First-principles data

Q: What does rSCAN give for BaPdS₂ [Cmcm] (ε_biax = -3% in the (001) plane, all other strains zero)?
A: The calculated band gap is 0.59 eV.